Calculated properties

bixbyite In2O3, pair made of a nitrogen substitutional on oxygen and a zinc substitutional on indium, charge +2, spin 1, on the In site with 6 O at a mean 2.19 Å, about C1 symmetry, nucleus: In with 5 O at 2.09 to 2.18 Å, 2.68 Å from the atom with the most spin
functional: PBEsol on HSE06 geometries
quadrupolar coupling constant CQ of ¹¹⁵In: 283 MHz
Voronoi spin population of the atom: 0.020 electrons